intermetallic VCo$_{2}$Ni (space group R$\bar{3}$m, no. 166), (10$\bar{1}$1) face, terminated by a half-occupied layer of Ni over 2 Co by r2SCAN meta-GGA → direction-averaged surface stress (tensile positive) 1.6 N/m
La2FeCoSi2 (space group P-4m2), (001) surface, ending in La over Si by r2SCAN meta-GGA → direction-averaged surface stress (tensile positive) 0.8 N/m
chromium nickel phosphide CrNiP (space group Pnma, no. 62), (210) face, terminated by P over Cr by r2SCAN meta-GGA → direction-averaged surface stress (tensile positive) 1.9 N/m
L21 Au$_{2}$InTm, (100) face, terminated by a half-occupied layer of Au over TmIn by r2SCAN meta-GGA → direction-averaged surface stress (tensile positive) 0.6 N/m
Cu2ZnSiTe2S2 (space group C2), (100) surface, ending in half a plane of Cu over Te by r2SCAN meta-GGA → direction-averaged surface stress (tensile positive) -0.1 N/m
InMoO4 (space group P-3m1), (0001) surface, ending in half a plane of In over O by r²SCAN+U → direction-averaged surface stress (tensile positive) -0.2 N/m
intermetallic TaRu$_{3}$ (space group R$\bar{3}$m, no. 166), (0001) face, terminated by 3 Ru over Ta by r2SCAN meta-GGA → direction-averaged surface stress (tensile positive) 3.8 N/m
intermetallic Sr$_{2}$PtIn$_{2}$ (space group C2/m, no. 12), (100) face, terminated by In over Sr and In by r2SCAN meta-GGA → direction-averaged surface stress (tensile positive) -0.1 N/m
Sr2LuIrO6 (space group P21/c), (10-1) surface, ending in O over O and O by r2SCAN meta-GGA → direction-averaged surface stress (tensile positive) 0.9 N/m
rhombohedral Co$_{17}$Y$_{2}$, (01$\bar{1}$2) face, terminated by a half-occupied layer of Co over YCo by r2SCAN meta-GGA → direction-averaged surface stress (tensile positive) 1.4 N/m
CsO$_{12}$Se$_{2}$Ta$_{3}$ (space group P$\bar{3}$m1, no. 164), (0001) face, terminated by a half-occupied layer of Cs over 3 O by r2SCAN meta-GGA → direction-averaged surface stress (tensile positive) -0.2 N/m
AlNTi$_{2}$ MAX phase, (10$\bar{1}$0) face, terminated by a half-occupied layer of N over Ti$_{2}$Al by r2SCAN meta-GGA → direction-averaged surface stress (tensile positive) 0.2 N/m
intermetallic Ru$_{2}$FeAl (space group Fm$\bar{3}$m, no. 225), (111) face, terminated by a half-occupied layer of Al over Ru by r2SCAN meta-GGA → direction-averaged surface stress (tensile positive) 2.7 N/m
intermetallic Ca$_{2}$Pt$_{2}$Ga (space group C2/c, no. 15), (11$\bar{1}$) face, terminated by CaGa over Pt by r2SCAN meta-GGA → direction-averaged surface stress (tensile positive) 0.9 N/m
lead selenide PbSe$_{3}$ (space group P2$_{1}$/m, no. 11), (100) face, terminated by Se over Se and Pb by r²SCAN+rVV10 → direction-averaged surface stress (tensile positive) -0.2 N/m
gadolinium bismuth oxide Gd$_{6}$BiO$_{12}$ (space group R$\bar{3}$, no. 148), (21$\bar{3}$4) face, terminated by GdO$_{3}$ over Gd$_{4}$BiO$_{6}$ by r2SCAN meta-GGA → direction-averaged surface stress (tensile positive) 0.6 N/m
lithium ruthenium oxide LiRuO$_{2}$ (space group Pnnm, no. 58), (010) face, terminated by a half-occupied layer of O over LiRu by r2SCAN meta-GGA → direction-averaged surface stress (tensile positive) -2.3 N/m
barium indium nitride Ba$_{6}$In$_{5}$N (space group R$\bar{3}$c, no. 167), (0001) face, terminated by a half-occupied layer of N over In by r2SCAN meta-GGA → direction-averaged surface stress (tensile positive) -0.1 N/m
intermetallic MgTiZn$_{2}$ (space group P4/mmm, no. 123), (111) face, terminated by MgTiZn$_{2}$ over MgTiZn$_{2}$ by r2SCAN meta-GGA → direction-averaged surface stress (tensile positive) 0.6 N/m
manganese germanide Mn$_{5}$Ge$_{2}$ (space group Ibam, no. 72), (010) face, terminated by a half-occupied layer of Mn over Mn and Ge by r2SCAN meta-GGA → direction-averaged surface stress (tensile positive) 0.3 N/m
In$_{2}$O$_{5}$P (space group P$\bar{1}$, no. 2), (01$\bar{1}$) face, terminated by O over O by r2SCAN meta-GGA → direction-averaged surface stress (tensile positive) 0.1 N/m
lanthanum phosphide La$_{6}$P$_{5}$ (space group C2/m, no. 12), (10$\bar{1}$) face, terminated by La over La$_{4}$P$_{5}$ by r²SCAN+rVV10 → direction-averaged surface stress (tensile positive) 1.0 N/m
antiperovskite Mn$_{3}$NNi (space group Pm$\bar{3}$m, no. 221), (110) face, terminated by a half-occupied layer of Mn over MnNiN by r2SCAN meta-GGA → direction-averaged surface stress (tensile positive) 2.0 N/m
hafnium cobalt silicide HfCoSi (space group Pnma, no. 62), (100) face, terminated by a half-occupied layer of Hf over Co by r2SCAN meta-GGA → direction-averaged surface stress (tensile positive) 2.1 N/m